Computed values

Task: estimate the B3LYP-D4/C-PCM result for the first transition state in the aqueous cleavage of the Zn-Te bond of Zn(OH)(H2O)2-TeH (a cluster model of ZnTe) by HBr (3 further explicit waters, etchant at 1 mol/L, its parts already together, a path on which the metal first binds the new group; at this point: Zn-Br forms).
Answer: Zn-Te distance (bond to the leaving group) 2.568 Å, magnitude of the imaginary frequency 52 cm-1, Zn-Br distance (forming bond) 3.134 Å and angle between the forming bond and the bond to the leaving group 93 degrees